Computed values

Task: estimate the r2SCAN+rVV10 shifted to the HSE06 gap result for Sn$_{2}$OF$_{2}$ (space group C2/m).
Answer: absorption threshold for vertical transitions at α = 1 μm⁻¹ 3.28 eV, calculated energy difference ΔE (absorption onset minus band gap) 0.15 eV, absorption threshold for vertical transitions at α = 10 μm⁻¹ 3.81 eV, optical absorption coefficient for vertical transitions at a wavelength of 589 nm 0.00 per μm and ideal solar cell efficiency for a 0.5 μm thick absorber with direct absorption only 2.3 %

Q: What does r2SCAN+U shifted to the HSE06 gap give for β-NiUO$_{4}$?
A: The absorption threshold for vertical transitions at α = 1 μm⁻¹ is 3.50 eV, the calculated energy difference ΔE (absorption onset minus band gap) is 0.23 eV, the absorption threshold for vertical transitions at α = 10 μm⁻¹ is 3.91 eV, the optical absorption coefficient for vertical transitions at a wavelength of 589 nm is 0.00 per μm and the ideal solar cell efficiency for a 0.5 μm thick absorber with direct absorption only is 1.3 %.

Task: estimate the r2SCAN+rVV10 shifted to the HSE06 gap result for C2H20CdN6O12S2 (space group P-1).
Answer: absorption threshold for vertical transitions at α = 1 μm⁻¹ 6.83 eV, calculated energy difference ΔE (absorption onset minus band gap) 0.62 eV, absorption threshold for vertical transitions at α = 10 μm⁻¹ 7.28 eV, optical absorption coefficient for vertical transitions at a wavelength of 589 nm 0.00 per μm and ideal solar cell efficiency for a 0.5 μm thick absorber with direct absorption only 0.0 %

Q: What does r2SCAN+rVV10 shifted to the HSE06 gap give for C$_{12}$H$_{14}$N$_{2}$O$_{3}$S (space group P$\bar{1}$)?
A: The absorption threshold for vertical transitions at α = 1 μm⁻¹ is 4.20 eV, the calculated energy difference ΔE (absorption onset minus band gap) is 0.00 eV, the absorption threshold for vertical transitions at α = 10 μm⁻¹ is 4.45 eV, the optical absorption coefficient for vertical transitions at a wavelength of 589 nm is 0.00 per μm and the ideal solar cell efficiency for a 0.5 μm thick absorber with direct absorption only is 0.0 %.

Task: estimate the r2SCAN+rVV10 shifted to the HSE06 gap result for C$_{6}$H$_{7}$ClN$_{2}$O$_{2}$ (space group P$\bar{1}$).
Answer: absorption threshold for vertical transitions at α = 1 μm⁻¹ 4.12 eV, calculated energy difference ΔE (absorption onset minus band gap) 0.11 eV, absorption threshold for vertical transitions at α = 10 μm⁻¹ 4.15 eV, optical absorption coefficient for vertical transitions at a wavelength of 589 nm 0.00 per μm and ideal solar cell efficiency for a 0.5 μm thick absorber with direct absorption only 0.0 %

Task: estimate the r2SCAN shifted to the HSE06 gap result for CuP4O11 (space group P-1).
Answer: absorption threshold for vertical transitions at α = 1 μm⁻¹ 5.55 eV, calculated energy difference ΔE (absorption onset minus band gap) 0.84 eV, absorption threshold for vertical transitions at α = 10 μm⁻¹ 5.64 eV, optical absorption coefficient for vertical transitions at a wavelength of 589 nm 0.00 per μm and ideal solar cell efficiency for a 0.5 μm thick absorber with direct absorption only 0.0 %

Task: estimate the r2SCAN+rVV10 shifted to the HSE06 gap result for K$_{2}$Na$_{3}$TlCl$_{6}$ (space group C2/m).
Answer: absorption threshold for vertical transitions at α = 1 μm⁻¹ 5.02 eV, calculated energy difference ΔE (absorption onset minus band gap) 0.40 eV, absorption threshold for vertical transitions at α = 10 μm⁻¹ 5.20 eV, optical absorption coefficient for vertical transitions at a wavelength of 589 nm 0.00 per μm and ideal solar cell efficiency for a 0.5 μm thick absorber with direct absorption only 0.0 %

Task: estimate the r2SCAN+rVV10 shifted to the HSE06 gap result for ordered Cs$_{0.75}$K$_{0.25}$H (space group Cmmm).
Answer: absorption threshold for vertical transitions at α = 1 μm⁻¹ 3.22 eV, calculated energy difference ΔE (absorption onset minus band gap) 0.21 eV, absorption threshold for vertical transitions at α = 10 μm⁻¹ 4.03 eV, optical absorption coefficient for vertical transitions at a wavelength of 589 nm 0.00 per μm and ideal solar cell efficiency for a 0.5 μm thick absorber with direct absorption only 2.9 %

Q: What does r2SCAN shifted to the HSE06 gap give for K$_{2}$ZnCl$_{2}$F$_{2}$ (space group I4/mmm)?
A: The absorption threshold for vertical transitions at α = 1 μm⁻¹ is 6.20 eV, the calculated energy difference ΔE (absorption onset minus band gap) is 0.16 eV, the absorption threshold for vertical transitions at α = 10 μm⁻¹ is 7.06 eV, the optical absorption coefficient for vertical transitions at a wavelength of 589 nm is 0.00 per μm and the ideal solar cell efficiency for a 0.5 μm thick absorber with direct absorption only is 0.0 %.

Task: estimate the r2SCAN shifted to the HSE06 gap result for LiZnAlF$_{6}$ (space group P$\bar{3}$1c).
Answer: absorption threshold for vertical transitions at α = 1 μm⁻¹ 9.15 eV, calculated energy difference ΔE (absorption onset minus band gap) 0.70 eV, absorption threshold for vertical transitions at α = 10 μm⁻¹ 9.76 eV, optical absorption coefficient for vertical transitions at a wavelength of 589 nm 0.00 per μm and ideal solar cell efficiency for a 0.5 μm thick absorber with direct absorption only 0.0 %

Task: estimate the r2SCAN shifted to the HSE06 gap result for ordered Sn$_{0.5}$Ge$_{0.5}$F$_{3}$ (space group C2/m).
Answer: absorption threshold for vertical transitions at α = 1 μm⁻¹ 5.93 eV, calculated energy difference ΔE (absorption onset minus band gap) 0.33 eV, absorption threshold for vertical transitions at α = 10 μm⁻¹ 6.01 eV, optical absorption coefficient for vertical transitions at a wavelength of 589 nm 0.00 per μm and ideal solar cell efficiency for a 0.5 μm thick absorber with direct absorption only 0.0 %

Q: What does r2SCAN+rVV10 shifted to the HSE06 gap give for C$_{8}$H$_{20}$Cl$_{4}$O$_{6}$Tc (space group Fdd2)?
A: The absorption threshold for vertical transitions at α = 1 μm⁻¹ is 3.63 eV, the calculated energy difference ΔE (absorption onset minus band gap) is 0.36 eV, the absorption threshold for vertical transitions at α = 10 μm⁻¹ is 3.69 eV, the optical absorption coefficient for vertical transitions at a wavelength of 589 nm is 0.00 per μm and the ideal solar cell efficiency for a 0.5 μm thick absorber with direct absorption only is 0.7 %.

Q: What does r2SCAN+U shifted to the HSE06 gap give for Mg3MnO4 (space group I4/mmm)?
A: The absorption threshold for vertical transitions at α = 1 μm⁻¹ is 4.78 eV, the calculated energy difference ΔE (absorption onset minus band gap) is 1.06 eV, the absorption threshold for vertical transitions at α = 10 μm⁻¹ is 6.20 eV, the optical absorption coefficient for vertical transitions at a wavelength of 589 nm is 0.00 per μm and the ideal solar cell efficiency for a 0.5 μm thick absorber with direct absorption only is 0.0 %.

Q: What does r2SCAN+rVV10 shifted to the HSE06 gap give for Au(HF$_{2}$)F$_{4}$ (space group C2)?
A: The absorption threshold for vertical transitions at α = 1 μm⁻¹ is 3.73 eV, the calculated energy difference ΔE (absorption onset minus band gap) is 0.18 eV, the absorption threshold for vertical transitions at α = 10 μm⁻¹ is 3.89 eV, the optical absorption coefficient for vertical transitions at a wavelength of 589 nm is 0.00 per μm and the ideal solar cell efficiency for a 0.5 μm thick absorber with direct absorption only is 0.5 %.

Task: estimate the r2SCAN shifted to the HSE06 gap result for Rb2K3F5 (space group C2/m).
Answer: absorption threshold for vertical transitions at α = 1 μm⁻¹ 7.67 eV, calculated energy difference ΔE (absorption onset minus band gap) 0.11 eV, absorption threshold for vertical transitions at α = 10 μm⁻¹ 8.59 eV, optical absorption coefficient for vertical transitions at a wavelength of 589 nm 0.00 per μm and ideal solar cell efficiency for a 0.5 μm thick absorber with direct absorption only 0.0 %

Task: estimate the r2SCAN+rVV10 shifted to the HSE06 gap result for C$_{7}$H$_{8}$ClN$_{3}$O$_{4}$ (space group Cc).
Answer: absorption threshold for vertical transitions at α = 1 μm⁻¹ 3.10 eV, calculated energy difference ΔE (absorption onset minus band gap) 0.00 eV, absorption threshold for vertical transitions at α = 10 μm⁻¹ 3.11 eV, optical absorption coefficient for vertical transitions at a wavelength of 589 nm 0.00 per μm and ideal solar cell efficiency for a 0.5 μm thick absorber with direct absorption only 3.4 %

Task: estimate the r2SCAN+rVV10 shifted to the HSE06 gap result for K$_{2}$InSn$_{2}$Cl$_{7}$ (space group Imm2).
Answer: absorption threshold for vertical transitions at α = 1 μm⁻¹ 2.84 eV, calculated energy difference ΔE (absorption onset minus band gap) 0.00 eV, absorption threshold for vertical transitions at α = 10 μm⁻¹ 3.35 eV, optical absorption coefficient for vertical transitions at a wavelength of 589 nm 0.00 per μm and ideal solar cell efficiency for a 0.5 μm thick absorber with direct absorption only 6.5 %

Q: What does r2SCAN shifted to the HSE06 gap give for BaPb2Ti2O7 (space group R32)?
A: The absorption threshold for vertical transitions at α = 1 μm⁻¹ is 4.82 eV, the calculated energy difference ΔE (absorption onset minus band gap) is 0.57 eV, the absorption threshold for vertical transitions at α = 10 μm⁻¹ is 4.86 eV, the optical absorption coefficient for vertical transitions at a wavelength of 589 nm is 0.00 per μm and the ideal solar cell efficiency for a 0.5 μm thick absorber with direct absorption only is 0.0 %.

Task: estimate the r2SCAN shifted to the HSE06 gap result for LiAlO2 (space group P41212).
Answer: absorption threshold for vertical transitions at α = 1 μm⁻¹ 7.14 eV, calculated energy difference ΔE (absorption onset minus band gap) 0.59 eV, absorption threshold for vertical transitions at α = 10 μm⁻¹ 7.55 eV, optical absorption coefficient for vertical transitions at a wavelength of 589 nm 0.00 per μm and ideal solar cell efficiency for a 0.5 μm thick absorber with direct absorption only 0.0 %

Task: estimate the r2SCAN+rVV10 shifted to the HSE06 gap result for Cs$_{3}$LaNd$_{2}$Se$_{6}$ (space group C2/m) (remark: 4f levels left out).
Answer: absorption threshold for vertical transitions at α = 1 μm⁻¹ 3.13 eV, calculated energy difference ΔE (absorption onset minus band gap) 0.44 eV, absorption threshold for vertical transitions at α = 10 μm⁻¹ 3.26 eV, optical absorption coefficient for vertical transitions at a wavelength of 589 nm 0.00 per μm and ideal solar cell efficiency for a 0.5 μm thick absorber with direct absorption only 2.8 %

Q: What does r2SCAN shifted to the HSE06 gap give for Rb$_{2}$Al$_{2}$O(PO$_{4}$)$_{2}$ (space group P$\bar{1}$)?
A: The absorption threshold for vertical transitions at α = 1 μm⁻¹ is 7.49 eV, the calculated energy difference ΔE (absorption onset minus band gap) is 0.78 eV, the absorption threshold for vertical transitions at α = 10 μm⁻¹ is 8.72 eV, the optical absorption coefficient for vertical transitions at a wavelength of 589 nm is 0.00 per μm and the ideal solar cell efficiency for a 0.5 μm thick absorber with direct absorption only is 0.0 %.

Q: What does r2SCAN+rVV10 shifted to the HSE06 gap give for (C$_{4}$H$_{10}$N$_{2}$)(C$_{6}$H$_{6}$O$_{2}$) (space group P$\bar{1}$)?
A: The absorption threshold for vertical transitions at α = 1 μm⁻¹ is 4.18 eV, the calculated energy difference ΔE (absorption onset minus band gap) is 0.03 eV, the absorption threshold for vertical transitions at α = 10 μm⁻¹ is 4.19 eV, the optical absorption coefficient for vertical transitions at a wavelength of 589 nm is 0.00 per μm and the ideal solar cell efficiency for a 0.5 μm thick absorber with direct absorption only is 0.0 %.

Task: estimate the r2SCAN shifted to the HSE06 gap result for NaBeF3 (space group C2/c).
Answer: absorption threshold for vertical transitions at α = 1 μm⁻¹ 9.68 eV, calculated energy difference ΔE (absorption onset minus band gap) 0.14 eV, absorption threshold for vertical transitions at α = 10 μm⁻¹ 10.59 eV, optical absorption coefficient for vertical transitions at a wavelength of 589 nm 0.00 per μm and ideal solar cell efficiency for a 0.5 μm thick absorber with direct absorption only 0.0 %

Task: estimate the r2SCAN shifted to the HSE06 gap result for LiYCl$_{4}$ (space group I4$_{1}$/a).
Answer: absorption threshold for vertical transitions at α = 1 μm⁻¹ 5.97 eV, calculated energy difference ΔE (absorption onset minus band gap) 0.04 eV, absorption threshold for vertical transitions at α = 10 μm⁻¹ 6.21 eV, optical absorption coefficient for vertical transitions at a wavelength of 589 nm 0.00 per μm and ideal solar cell efficiency for a 0.5 μm thick absorber with direct absorption only 0.0 %

Q: What does r2SCAN shifted to the HSE06 gap give for KOCN (space group Ima2)?
A: The absorption threshold for vertical transitions at α = 1 μm⁻¹ is 7.15 eV, the calculated energy difference ΔE (absorption onset minus band gap) is 0.79 eV, the absorption threshold for vertical transitions at α = 10 μm⁻¹ is 8.01 eV, the optical absorption coefficient for vertical transitions at a wavelength of 589 nm is 0.00 per μm and the ideal solar cell efficiency for a 0.5 μm thick absorber with direct absorption only is 0.0 %.

Q: What does r2SCAN+rVV10 shifted to the HSE06 gap give for C$_{20}$H$_{12}$Cd$_{3}$N$_{2}$O$_{12}$ (space group P$\bar{1}$)?
A: The absorption threshold for vertical transitions at α = 1 μm⁻¹ is 3.74 eV, the calculated energy difference ΔE (absorption onset minus band gap) is 0.08 eV, the absorption threshold for vertical transitions at α = 10 μm⁻¹ is 3.88 eV, the optical absorption coefficient for vertical transitions at a wavelength of 589 nm is 0.00 per μm and the ideal solar cell efficiency for a 0.5 μm thick absorber with direct absorption only is 0.4 %.

Task: estimate the r2SCAN+rVV10 shifted to the HSE06 gap result for C$_{12}$H$_{16}$CoN$_{6}$O$_{2}$S$_{2}$ (space group P$\bar{1}$).
Answer: absorption threshold for vertical transitions at α = 1 μm⁻¹ 3.25 eV, calculated energy difference ΔE (absorption onset minus band gap) 0.25 eV, absorption threshold for vertical transitions at α = 10 μm⁻¹ 4.14 eV, optical absorption coefficient for vertical transitions at a wavelength of 589 nm 0.00 per μm and ideal solar cell efficiency for a 0.5 μm thick absorber with direct absorption only 2.6 %

Q: What does r2SCAN shifted to the HSE06 gap give for ZnSiTeO$_{6}$ (space group P$\bar{3}$1c)?
A: The absorption threshold for vertical transitions at α = 1 μm⁻¹ is 4.83 eV, the calculated energy difference ΔE (absorption onset minus band gap) is 0.27 eV, the absorption threshold for vertical transitions at α = 10 μm⁻¹ is 5.77 eV, the optical absorption coefficient for vertical transitions at a wavelength of 589 nm is 0.00 per μm and the ideal solar cell efficiency for a 0.5 μm thick absorber with direct absorption only is 0.0 %.

Task: estimate the r2SCAN+rVV10 shifted to the HSE06 gap result for Cs$_{2}$MnS$_{2}$ (space group Ibam).
Answer: absorption threshold for vertical transitions at α = 1 μm⁻¹ 3.92 eV, calculated energy difference ΔE (absorption onset minus band gap) 0.39 eV, absorption threshold for vertical transitions at α = 10 μm⁻¹ 3.98 eV, optical absorption coefficient for vertical transitions at a wavelength of 589 nm 0.00 per μm and ideal solar cell efficiency for a 0.5 μm thick absorber with direct absorption only 0.1 %

Task: estimate the r2SCAN+U shifted to the HSE06 gap result for CoSiF$_{6}$ (space group R$\bar{3}$).
Answer: absorption threshold for vertical transitions at α = 1 μm⁻¹ 6.46 eV, calculated energy difference ΔE (absorption onset minus band gap) 1.15 eV, absorption threshold for vertical transitions at α = 10 μm⁻¹ 7.65 eV, optical absorption coefficient for vertical transitions at a wavelength of 589 nm 0.00 per μm and ideal solar cell efficiency for a 0.5 μm thick absorber with direct absorption only 0.0 %

Task: estimate the r2SCAN+U shifted to the HSE06 gap result for Cs$_{3}$Cd$_{2}$MnF$_{9}$ (space group P$\bar{3}$m1).
Answer: absorption threshold for vertical transitions at α = 1 μm⁻¹ 4.90 eV, calculated energy difference ΔE (absorption onset minus band gap) 0.93 eV, absorption threshold for vertical transitions at α = 10 μm⁻¹ 7.20 eV, optical absorption coefficient for vertical transitions at a wavelength of 589 nm 0.00 per μm and ideal solar cell efficiency for a 0.5 μm thick absorber with direct absorption only 0.0 %

Q: What does r2SCAN+U+rVV10 shifted to the HSE06 gap give for CrOCl (space group Pmmn)?
A: The absorption threshold for vertical transitions at α = 1 μm⁻¹ is 3.53 eV, the calculated energy difference ΔE (absorption onset minus band gap) is 0.24 eV, the absorption threshold for vertical transitions at α = 10 μm⁻¹ is 4.31 eV, the optical absorption coefficient for vertical transitions at a wavelength of 589 nm is 0.00 per μm and the ideal solar cell efficiency for a 0.5 μm thick absorber with direct absorption only is 1.1 %.